Formula	Symmetry	Method	Shear modulus of elasticity [GPa]	E [GPa]	Poisson's ratio	Volumetric mass density [g cm⁻³]	K [GPa]	Universal anisotropy
Mg8Ir2Zn	C2/m	r2SCAN	33.0	84.5	0.28	5.36	62.6	1.8